Relaxed structures from a DFT study of Mn substituting for Al at the Σ7 (321)[-111] symmetric tilt grain boundary in CsCl-type RuAl

They can include metastable forms and reference structures, such as a clean host or a free molecule. Learned potentials proposed many of the starting structures, and made any amorphous part.

A periodic cell (Al89MnRu90, net moment 1.7 μB), relaxed in r2SCAN with the first 24 atoms held:
180
Lattice="8.6113 -6.4441 0 6.889 6.4441 0 0 0 24.3946" pbc="T T T"
Ru 3.424 -1.049 1.202
Ru 8.591 -1.049 1.202
Ru 13.757 -1.049 1.202
Al 6.037 -1.088 1.291
Al 11.203 -1.088 1.291
Al 7.759 5.356 1.291
Al 5.936 -0.895 22.916
Al 11.103 -0.895 22.916
Al 7.659 5.549 22.916
Ru 3.324 -0.909 22.984
Ru 8.491 -0.909 22.984
Ru 13.658 -0.909 22.984
Al 4.276 -3.051 24.081
Al 9.443 -3.051 24.081
Al 5.999 3.393 24.081
Ru 6.864 -3.088 24.207
Ru 12.03 -3.088 24.207
Ru 8.586 3.356 24.207
Al 7.646 -5.486 24.324
Al 4.201 0.958 24.324
Al 9.368 0.958 24.324
Ru 1.652 1.001 24.379
Ru 6.818 1.001 24.379
Ru 11.985 1.001 24.379
Ru 8.755 -5.135 2.072
Ru 5.311 1.311 2.076
Ru 10.478 1.31 2.076
Al 2.761 1.306 2.185
Al 7.927 1.305 2.185
Al 13.094 1.306 2.184
Ru 5.097 -2.883 2.706
Ru 10.266 -2.881 2.708
Ru 6.819 3.562 2.708
Al 7.688 -2.85 2.759
Al 4.242 3.593 2.765
Al 9.407 3.592 2.76
Ru 1.739 -0.55 3.622
Ru 6.905 -0.55 3.623
Al 9.5 -0.55 3.639
Al 4.334 -0.547 3.635
Ru 12.071 -0.548 3.622
Al 14.667 -0.548 3.635
Ru 6.959 -4.66 4.458
Al 9.545 -4.679 4.473
Ru 3.507 1.779 4.464
Al 6.102 1.766 4.487
Ru 8.68 1.777 4.462
Al 11.269 1.765 4.485
Ru 3.452 -2.386 5.177
Al 6.02 -2.391 5.164
Ru 8.624 -2.391 5.184
Al 11.186 -2.394 5.165
Ru 5.173 4.062 5.184
Al 7.739 4.052 5.165
Al 2.62 -0.083 6.011
Ru 5.199 -0.083 6.02
Al 7.784 -0.084 6.013
Ru 10.375 -0.088 6.02
Al 12.964 -0.07 6.002
Ru 6.933 6.368 6.014
Ru 12.118 2.221 6.847
Al 7.825 -4.22 6.86
Ru 10.405 -4.22 6.873
Al 4.378 2.232 6.858
Ru 6.949 2.226 6.853
Al 9.545 2.226 6.855
Al 4.324 -1.937 7.557
Ru 6.91 -1.942 7.577
Al 9.487 -1.934 7.571
Ru 12.078 -1.93 7.573
Al 6.047 4.525 7.56
Ru 8.636 4.51 7.573
Al 0.898 0.364 8.406
Ru 3.489 0.389 8.402
Al 6.07 0.362 8.395
Ru 8.661 0.375 8.402
Al 11.232 0.369 8.401
Ru 13.82 0.377 8.403
Mn 11.297 -3.727 9.244
Al 7.886 2.708 9.244
Ru 8.718 -3.755 9.283
Al 6.137 -3.737 9.251
Ru 5.267 2.704 9.264
Ru 10.446 2.702 9.273
Al 2.531 -1.486 9.898
Al 7.694 -1.49 9.899
Al 12.858 -1.496 9.906
Ru 5.13 -1.488 9.974
Ru 10.299 -1.5 9.978
Ru 6.859 4.935 9.98
Al 7.841 -5.546 10.724
Al 4.401 0.917 10.718
Al 9.558 0.928 10.725
Ru 1.858 0.927 10.783
Ru 6.999 0.93 10.777
Ru 12.165 0.918 10.789
Al 9.496 -3.38 11.886
Al 6.053 3.064 11.908
Al 11.222 3.068 11.904
Ru 6.911 -3.346 12.008
Ru 3.463 3.093 12.005
Ru 8.633 3.1 12.023
Al 6.122 -0.944 12.12
Al 11.284 -0.949 12.128
Al 7.83 5.491 12.128
Ru 3.497 -0.979 12.168
Ru 8.678 -0.975 12.158
Ru 13.829 -0.987 12.176
Ru 1.735 1.047 13.396
Ru 6.911 1.049 13.4
Ru 12.076 1.05 13.403
Al 7.741 -5.363 13.492
Al 4.297 1.085 13.487
Al 9.466 1.078 13.493
Ru 5.02 -1.319 14.265
Ru 10.185 -1.325 14.272
Ru 6.743 5.123 14.277
Al 2.405 -1.31 14.374
Al 7.574 -1.308 14.369
Al 12.739 -1.307 14.381
Ru 8.679 -3.563 14.906
Ru 5.234 2.882 14.904
Ru 10.402 2.88 14.905
Al 6.092 -3.593 14.96
Al 11.258 -3.597 14.96
Al 7.815 2.848 14.959
Al 0.831 0.547 15.829
Ru 3.425 0.547 15.816
Al 5.997 0.547 15.826
Ru 8.591 0.546 15.819
Al 11.162 0.544 15.829
Ru 13.758 0.548 15.821
Al 4.229 -1.765 16.68
Ru 6.819 -1.775 16.654
Al 9.394 -1.764 16.684
Ru 11.985 -1.777 16.659
Al 5.951 4.679 16.685
Ru 8.542 4.668 16.657
Ru 10.322 -4.056 17.376
Al 7.755 -4.048 17.359
Al 4.311 2.394 17.358
Ru 6.877 2.387 17.375
Al 9.478 2.394 17.358
Ru 12.044 2.387 17.375
Ru 8.574 -6.358 18.21
Al 2.548 0.086 18.207
Ru 5.13 0.086 18.208
Al 7.714 0.086 18.209
Ru 10.296 0.086 18.211
Al 12.881 0.086 18.21
Ru 3.38 -2.221 19.047
Al 5.951 -2.224 19.049
Ru 8.547 -2.222 19.049
Ru 5.102 4.222 19.049
Al 11.117 -2.224 19.053
Al 7.673 4.219 19.05
Ru 6.869 -4.502 19.77
Al 9.459 -4.515 19.763
Ru 3.425 1.942 19.77
Al 6.014 1.929 19.762
Ru 8.592 1.942 19.77
Al 11.181 1.93 19.762
Ru 1.674 -0.375 20.593
Al 4.266 -0.357 20.594
Ru 6.84 -0.375 20.594
Al 9.432 -0.358 20.595
Ru 12.007 -0.374 20.595
Al 14.599 -0.358 20.595
Ru 5.052 -2.689 21.469
Al 7.622 -2.702 21.451
Ru 10.219 -2.69 21.47
Al 4.177 3.742 21.451
Al 9.344 3.742 21.45
Ru 6.774 3.755 21.47
Al 2.625 1.492 22.096
Al 7.792 1.493 22.096
Al 12.959 1.493 22.096
Ru 8.634 -4.942 22.177
Ru 5.19 1.503 22.177
Ru 10.357 1.503 22.177

A periodic cell (Al89MnRu90, net moment 2.1 μB), relaxed in r2SCAN with the first 24 atoms held:
180
Lattice="8.6113 -6.4441 0 6.889 6.4441 0 0 0 24.3946" pbc="T T T"
Ru 3.424 -1.049 1.202
Ru 8.591 -1.049 1.202
Ru 13.757 -1.049 1.202
Al 6.037 -1.088 1.291
Al 11.203 -1.088 1.291
Al 7.759 5.356 1.291
Al 5.936 -0.895 22.916
Al 11.103 -0.895 22.916
Al 7.659 5.549 22.916
Ru 3.324 -0.909 22.984
Ru 8.491 -0.909 22.984
Ru 13.658 -0.909 22.984
Al 4.276 -3.051 24.081
Al 9.443 -3.051 24.081
Al 5.999 3.393 24.081
Ru 6.864 -3.088 24.207
Ru 12.03 -3.088 24.207
Ru 8.586 3.356 24.207
Al 7.646 -5.486 24.324
Al 4.201 0.958 24.324
Al 9.368 0.958 24.324
Ru 1.652 1.001 24.379
Ru 6.818 1.001 24.379
Ru 11.985 1.001 24.379
Ru 8.753 -5.12 2.075
Ru 5.308 1.323 2.075
Ru 10.475 1.324 2.075
Al 2.757 1.318 2.184
Al 7.924 1.318 2.183
Al 13.091 1.319 2.183
Ru 5.085 -2.869 2.713
Ru 10.252 -2.87 2.712
Ru 6.808 3.574 2.711
Al 7.674 -2.838 2.767
Al 4.229 3.606 2.765
Al 9.397 3.606 2.766
Ru 1.727 -0.53 3.623
Al 4.322 -0.53 3.636
Ru 6.894 -0.531 3.624
Al 9.488 -0.53 3.636
Ru 12.059 -0.53 3.623
Al 14.654 -0.53 3.634
Al 9.534 -4.656 4.489
Ru 6.943 -4.645 4.465
Ru 3.498 1.799 4.465
Al 6.089 1.786 4.489
Ru 8.665 1.799 4.465
Al 11.256 1.787 4.49
Ru 3.434 -2.363 5.183
Al 6.001 -2.37 5.167
Ru 8.601 -2.362 5.183
Al 11.167 -2.37 5.165
Ru 5.155 4.08 5.18
Al 7.722 4.073 5.162
Al 2.6 -0.054 6.018
Ru 5.182 -0.056 6.017
Al 7.765 -0.055 6.017
Ru 10.349 -0.056 6.016
Al 12.932 -0.055 6.015
Ru 6.905 6.389 6.013
Al 7.805 -4.185 6.867
Ru 10.374 -4.189 6.858
Al 4.359 2.256 6.867
Ru 6.929 2.255 6.856
Al 9.527 2.256 6.867
Ru 12.097 2.254 6.857
Al 4.292 -1.89 7.564
Ru 6.883 -1.903 7.58
Al 9.458 -1.89 7.562
Ru 12.048 -1.905 7.575
Ru 8.602 4.537 7.57
Al 6.012 4.555 7.555
Al 0.865 0.398 8.396
Ru 3.461 0.416 8.414
Al 6.032 0.4 8.402
Ru 8.626 0.416 8.412
Al 11.199 0.399 8.4
Ru 13.794 0.416 8.407
Al 6.139 -3.693 9.257
Ru 8.712 -3.697 9.296
Al 11.304 -3.694 9.26
Al 7.859 2.743 9.257
Ru 10.434 2.747 9.295
Ru 5.267 2.752 9.288
Al 2.466 -1.446 9.885
Al 7.642 -1.441 9.908
Al 12.807 -1.438 9.897
Ru 5.083 -1.456 9.992
Ru 10.253 -1.458 9.982
Ru 6.806 4.982 9.976
Al 7.793 -5.478 10.722
Al 4.349 0.986 10.734
Al 9.515 0.967 10.726
Ru 1.787 0.973 10.795
Ru 6.949 0.975 10.797
Ru 12.124 0.984 10.794
Al 9.471 -3.341 12.032
Al 6.018 3.079 12.049
Ru 6.887 -3.325 12.075
Ru 3.476 -0.941 12.106
Al 6.082 -0.916 12.142
Ru 8.642 -0.932 12.143
Al 11.26 -0.911 12.12
Ru 13.815 -0.945 12.133
Ru 3.433 3.124 12.065
Ru 8.599 3.096 12.095
Al 11.193 3.098 12.054
Al 7.816 5.509 12.119
Ru 1.792 1.039 13.4
Mn 4.371 1.026 13.442
Ru 6.948 1.034 13.432
Ru 12.115 1.038 13.411
Al 7.779 -5.408 13.495
Al 9.529 1.043 13.499
Ru 5.059 -1.377 14.296
Ru 10.229 -1.369 14.268
Al 2.454 -1.349 14.333
Ru 6.771 5.053 14.266
Al 7.618 -1.362 14.356
Al 12.78 -1.345 14.352
Ru 8.708 -3.613 14.91
Al 11.302 -3.614 14.943
Ru 5.267 2.84 14.918
Ru 10.434 2.854 14.914
Al 6.134 -3.636 14.975
Al 7.859 2.822 14.972
Al 0.855 0.5 15.817
Ru 3.463 0.525 15.78
Al 6.026 0.506 15.823
Ru 8.616 0.512 15.813
Al 11.189 0.508 15.825
Ru 13.784 0.509 15.82
Ru 8.58 4.651 16.643
Al 4.257 -1.789 16.693
Ru 6.85 -1.804 16.65
Al 9.429 -1.793 16.676
Ru 12.021 -1.802 16.651
Al 5.989 4.662 16.691
Al 7.777 -4.076 17.361
Ru 10.348 -4.09 17.362
Al 4.328 2.37 17.365
Ru 6.894 2.364 17.368
Al 9.495 2.37 17.36
Ru 12.064 2.361 17.376
Ru 8.598 -6.376 18.21
Al 2.566 0.062 18.213
Ru 5.143 0.069 18.203
Al 7.734 0.063 18.208
Ru 10.317 0.064 18.207
Al 12.902 0.064 18.209
Al 5.969 -2.241 19.046
Ru 8.567 -2.241 19.043
Al 11.136 -2.246 19.043
Al 7.694 4.201 19.042
Ru 3.398 -2.241 19.05
Ru 5.121 4.205 19.05
Ru 6.884 -4.518 19.77
Al 9.475 -4.528 19.76
Ru 3.439 1.926 19.77
Al 6.029 1.913 19.759
Ru 8.605 1.924 19.768
Al 11.195 1.914 19.762
Ru 1.685 -0.389 20.594
Al 4.277 -0.371 20.593
Ru 6.85 -0.388 20.591
Al 9.442 -0.373 20.593
Ru 12.018 -0.39 20.592
Al 14.611 -0.37 20.594
Al 7.632 -2.709 21.448
Ru 5.062 -2.699 21.472
Ru 10.23 -2.699 21.471
Al 4.187 3.733 21.451
Ru 6.785 3.746 21.47
Al 9.353 3.732 21.451
Al 2.631 1.485 22.094
Al 7.797 1.484 22.093
Al 12.965 1.484 22.094
Ru 8.641 -4.948 22.176
Ru 5.196 1.496 22.176
Ru 10.363 1.495 22.176

A periodic cell (Al89MnRu90, net moment 2.8 μB), relaxed in r2SCAN with the first 24 atoms held:
180
Lattice="8.6113 -6.4441 0 6.889 6.4441 0 0 0 24.3946" pbc="T T T"
Ru 3.424 -1.049 1.202
Ru 8.591 -1.049 1.202
Ru 13.757 -1.049 1.202
Al 6.037 -1.088 1.291
Al 11.203 -1.088 1.291
Al 7.759 5.356 1.291
Al 5.936 -0.895 22.916
Al 11.103 -0.895 22.916
Al 7.659 5.549 22.916
Ru 3.324 -0.909 22.984
Ru 8.491 -0.909 22.984
Ru 13.658 -0.909 22.984
Al 4.276 -3.051 24.081
Al 9.443 -3.051 24.081
Al 5.999 3.393 24.081
Ru 6.864 -3.088 24.207
Ru 12.03 -3.088 24.207
Ru 8.586 3.356 24.207
Al 7.646 -5.486 24.324
Al 4.201 0.958 24.324
Al 9.368 0.958 24.324
Ru 1.652 1.001 24.379
Ru 6.818 1.001 24.379
Ru 11.985 1.001 24.379
Ru 8.755 -5.127 2.075
Ru 5.311 1.319 2.074
Ru 10.478 1.318 2.074
Al 2.76 1.313 2.184
Al 7.927 1.314 2.183
Al 13.094 1.312 2.183
Ru 5.091 -2.875 2.709
Ru 10.258 -2.876 2.71
Ru 6.813 3.569 2.71
Al 7.68 -2.844 2.761
Al 4.235 3.601 2.764
Al 9.402 3.601 2.763
Ru 1.733 -0.538 3.623
Al 4.328 -0.537 3.634
Ru 6.9 -0.536 3.622
Al 9.495 -0.537 3.634
Ru 12.067 -0.538 3.623
Al 14.661 -0.538 3.635
Ru 6.952 -4.653 4.461
Al 9.543 -4.666 4.488
Ru 3.507 1.791 4.463
Al 6.097 1.779 4.488
Ru 8.674 1.792 4.462
Al 11.265 1.78 4.487
Ru 3.444 -2.372 5.18
Al 6.011 -2.379 5.162
Ru 8.611 -2.372 5.176
Al 11.177 -2.38 5.165
Ru 5.165 4.072 5.182
Al 7.733 4.064 5.166
Al 2.61 -0.066 6.014
Ru 5.194 -0.067 6.015
Al 7.777 -0.067 6.013
Ru 10.362 -0.064 6.013
Al 12.945 -0.064 6.015
Ru 6.917 6.377 6.014
Al 7.815 -4.2 6.856
Ru 10.386 -4.202 6.855
Al 4.371 2.246 6.862
Ru 6.941 2.241 6.855
Al 9.537 2.246 6.862
Ru 12.109 2.245 6.854
Al 9.474 -1.902 7.549
Al 4.306 -1.903 7.56
Ru 6.899 -1.921 7.573
Ru 12.063 -1.913 7.577
Al 6.029 4.541 7.561
Ru 8.619 4.528 7.578
Al 0.884 0.382 8.399
Ru 3.472 0.402 8.409
Al 6.049 0.38 8.397
Ru 8.645 0.398 8.404
Al 11.221 0.389 8.397
Ru 13.815 0.403 8.409
Al 6.153 -3.717 9.256
Ru 8.737 -3.71 9.277
Al 11.325 -3.707 9.257
Ru 5.281 2.727 9.283
Al 7.875 2.733 9.251
Ru 10.446 2.725 9.283
Al 2.509 -1.466 9.904
Al 7.669 -1.47 9.904
Al 12.84 -1.458 9.901
Ru 5.116 -1.482 9.973
Ru 10.268 -1.475 9.972
Ru 6.833 4.97 9.98
Al 7.823 -5.485 10.73
Al 4.382 0.933 10.714
Al 9.544 0.946 10.72
Ru 1.812 0.967 10.792
Ru 6.984 0.954 10.783
Ru 12.145 0.95 10.799
Mn 9.474 -3.363 12.027
Ru 3.477 3.076 12.037
Al 6.052 3.083 11.966
Al 11.195 3.094 11.978
Ru 6.865 -3.317 12.063
Al 11.27 -0.961 12.124
Al 6.091 -0.917 12.12
Ru 8.653 -0.938 12.144
Ru 8.617 3.103 12.052
Al 7.83 5.514 12.122
Ru 13.829 -0.954 12.155
Ru 3.479 -0.942 12.15
Ru 1.774 1.044 13.407
Ru 6.934 1.046 13.408
Ru 12.095 1.037 13.403
Al 7.779 -5.364 13.485
Al 4.339 1.051 13.498
Al 9.493 1.055 13.493
Ru 5.045 -1.364 14.269
Ru 10.193 -1.36 14.271
Ru 6.755 5.091 14.266
Al 2.43 -1.345 14.358
Al 7.592 -1.342 14.353
Al 12.753 -1.334 14.363
Ru 8.701 -3.581 14.93
Ru 5.252 2.86 14.915
Ru 10.414 2.852 14.915
Al 6.112 -3.616 14.961
Al 11.282 -3.608 14.961
Al 7.835 2.832 14.966
Al 0.842 0.52 15.825
Ru 3.434 0.526 15.812
Al 6.007 0.517 15.823
Ru 8.601 0.523 15.818
Al 11.175 0.521 15.826
Ru 13.773 0.526 15.812
Al 4.245 -1.779 16.679
Ru 6.837 -1.794 16.655
Al 9.412 -1.778 16.692
Ru 12.001 -1.79 16.655
Al 5.967 4.665 16.683
Ru 8.557 4.653 16.651
Al 7.761 -4.069 17.369
Ru 10.331 -4.074 17.375
Al 4.319 2.377 17.36
Ru 6.885 2.369 17.373
Al 9.484 2.378 17.361
Ru 12.052 2.372 17.373
Ru 8.585 -6.372 18.21
Al 2.559 0.072 18.207
Ru 5.14 0.072 18.208
Al 7.725 0.072 18.209
Ru 10.308 0.075 18.212
Al 12.893 0.075 18.206
Ru 3.389 -2.232 19.047
Al 5.96 -2.237 19.049
Al 11.126 -2.237 19.05
Ru 5.11 4.211 19.048
Al 7.682 4.207 19.047
Ru 8.556 -2.233 19.052
Ru 6.876 -4.513 19.772
Al 9.466 -4.525 19.763
Ru 3.433 1.931 19.77
Al 6.021 1.92 19.762
Ru 8.599 1.932 19.771
Al 11.188 1.921 19.763
Ru 1.68 -0.384 20.592
Al 4.271 -0.366 20.594
Ru 6.846 -0.383 20.593
Al 9.438 -0.365 20.596
Ru 12.013 -0.384 20.593
Al 14.605 -0.366 20.594
Ru 5.057 -2.695 21.471
Al 7.626 -2.707 21.453
Ru 10.224 -2.696 21.471
Al 4.182 3.737 21.451
Ru 6.78 3.749 21.47
Al 9.349 3.737 21.45
Al 2.628 1.487 22.094
Al 7.794 1.488 22.095
Al 12.96 1.487 22.095
Ru 8.637 -4.946 22.177
Ru 5.193 1.498 22.177
Ru 10.359 1.498 22.177

A periodic cell (Al89MnRu90, net moment 1.8 μB), relaxed in r2SCAN with the first 24 atoms held:
180
Lattice="8.6113 -6.4441 0 6.889 6.4441 0 0 0 24.3946" pbc="T T T"
Ru 3.424 -1.049 1.202
Ru 8.591 -1.049 1.202
Ru 13.757 -1.049 1.202
Al 6.037 -1.088 1.291
Al 11.203 -1.088 1.291
Al 7.759 5.356 1.291
Al 5.936 -0.895 22.916
Al 11.103 -0.895 22.916
Al 7.659 5.549 22.916
Ru 3.324 -0.909 22.984
Ru 8.491 -0.909 22.984
Ru 13.658 -0.909 22.984
Al 4.276 -3.051 24.081
Al 9.443 -3.051 24.081
Al 5.999 3.393 24.081
Ru 6.864 -3.088 24.207
Ru 12.03 -3.088 24.207
Ru 8.586 3.356 24.207
Al 7.646 -5.486 24.324
Al 4.201 0.958 24.324
Al 9.368 0.958 24.324
Ru 1.652 1.001 24.379
Ru 6.818 1.001 24.379
Ru 11.985 1.001 24.379
Ru 8.754 -5.128 2.076
Ru 5.31 1.317 2.076
Ru 10.477 1.317 2.076
Al 2.759 1.312 2.184
Al 7.926 1.312 2.184
Al 13.093 1.312 2.184
Ru 5.091 -2.876 2.71
Ru 10.258 -2.876 2.709
Ru 6.813 3.568 2.71
Al 7.68 -2.844 2.764
Al 4.235 3.6 2.764
Al 9.402 3.6 2.764
Ru 1.732 -0.539 3.624
Al 4.327 -0.54 3.635
Ru 6.899 -0.539 3.623
Al 9.493 -0.54 3.635
Ru 12.065 -0.538 3.623
Al 14.66 -0.539 3.635
Ru 6.951 -4.654 4.464
Al 9.542 -4.666 4.488
Ru 3.506 1.789 4.463
Al 6.097 1.777 4.488
Ru 8.673 1.789 4.463
Al 11.264 1.778 4.489
Ru 3.443 -2.374 5.182
Al 6.01 -2.381 5.166
Ru 8.61 -2.374 5.181
Al 11.176 -2.381 5.164
Ru 5.165 4.07 5.181
Al 7.732 4.063 5.165
Al 2.609 -0.067 6.015
Ru 5.192 -0.069 6.015
Al 7.775 -0.069 6.014
Ru 10.359 -0.068 6.014
Al 12.941 -0.068 6.013
Ru 6.914 6.376 6.014
Al 7.816 -4.199 6.865
Ru 10.384 -4.203 6.855
Al 4.37 2.243 6.863
Ru 6.941 2.24 6.855
Al 9.537 2.244 6.863
Ru 12.108 2.24 6.856
Al 4.306 -1.906 7.563
Ru 6.896 -1.92 7.578
Al 9.471 -1.906 7.561
Ru 12.061 -1.92 7.575
Al 6.027 4.537 7.56
Ru 8.618 4.525 7.576
Al 0.882 0.382 8.398
Ru 3.474 0.398 8.406
Al 6.047 0.38 8.399
Ru 8.641 0.398 8.404
Al 11.213 0.379 8.399
Ru 13.808 0.399 8.403
Al 6.151 -3.712 9.257
Ru 8.724 -3.719 9.292
Al 11.318 -3.716 9.255
Ru 5.276 2.722 9.286
Al 7.873 2.731 9.254
Ru 10.443 2.724 9.286
Al 2.506 -1.459 9.904
Al 7.672 -1.46 9.907
Al 12.84 -1.463 9.898
Ru 5.112 -1.478 9.983
Ru 10.274 -1.482 9.981
Ru 6.834 4.967 9.973
Al 7.81 -5.506 10.72
Al 4.366 0.938 10.723
Al 9.538 0.936 10.718
Ru 1.8 0.958 10.797
Ru 6.978 0.955 10.788
Ru 12.144 0.953 10.787
Al 9.482 -3.358 12.03
Al 6.041 3.081 11.974
Ru 8.619 3.112 12.042
Al 11.207 3.082 11.974
Ru 6.894 -3.337 12.062
Al 6.113 -0.929 12.124
Al 11.279 -0.937 12.118
Ru 3.453 3.101 12.051
Al 7.824 5.505 12.117
Ru 3.493 -0.957 12.164
Ru 13.824 -0.961 12.154
Ru 8.67 -0.946 12.168
Ru 1.785 1.044 13.41
Ru 12.091 1.038 13.402
Ru 6.927 1.05 13.412
Al 7.77 -5.39 13.486
Al 4.332 1.08 13.493
Al 9.488 1.081 13.485
Ru 10.197 -1.354 14.261
Ru 5.025 -1.336 14.268
Ru 6.754 5.077 14.262
Al 2.417 -1.336 14.366
Al 7.583 -1.339 14.362
Al 12.747 -1.342 14.361
Ru 8.676 -3.598 14.908
Ru 5.235 2.867 14.93
Ru 10.408 2.862 14.915
Al 6.085 -3.61 14.962
Mn 11.246 -3.589 14.955
Al 7.837 2.831 14.972
Al 0.839 0.52 15.815
Ru 3.435 0.537 15.813
Al 6.014 0.523 15.826
Ru 8.606 0.524 15.814
Al 11.174 0.529 15.821
Ru 13.765 0.527 15.813
Ru 6.834 -1.795 16.649
Al 4.248 -1.79 16.685
Al 9.411 -1.787 16.669
Ru 12.002 -1.78 16.662
Al 5.972 4.674 16.685
Ru 8.561 4.656 16.656
Ru 10.341 -4.07 17.343
Al 7.762 -4.067 17.358
Al 4.317 2.386 17.358
Ru 6.883 2.375 17.373
Al 9.484 2.377 17.362
Ru 12.051 2.369 17.378
Ru 8.593 -6.361 18.208
Al 2.558 0.075 18.207
Ru 5.136 0.075 18.201
Al 7.723 0.072 18.206
Ru 10.312 0.069 18.202
Al 12.904 0.088 18.218
Ru 3.388 -2.232 19.049
Al 5.96 -2.232 19.046
Ru 8.56 -2.235 19.042
Al 11.125 -2.237 19.049
Ru 5.109 4.217 19.044
Al 7.68 4.211 19.047
Ru 6.876 -4.505 19.773
Al 9.462 -4.523 19.772
Ru 3.425 1.933 19.765
Al 6.018 1.921 19.762
Ru 8.596 1.932 19.769
Al 11.185 1.919 19.763
Ru 1.68 -0.383 20.593
Al 4.271 -0.363 20.592
Ru 6.845 -0.384 20.591
Al 9.438 -0.366 20.59
Ru 12.012 -0.383 20.594
Al 14.605 -0.363 20.593
Al 4.183 3.737 21.447
Ru 5.057 -2.694 21.47
Al 7.628 -2.705 21.451
Ru 10.225 -2.693 21.47
Al 9.348 3.737 21.45
Ru 6.778 3.751 21.469
Al 2.627 1.489 22.094
Al 7.791 1.488 22.094
Al 12.96 1.489 22.095
Ru 8.636 -4.945 22.179
Ru 5.189 1.499 22.176
Ru 10.357 1.499 22.176
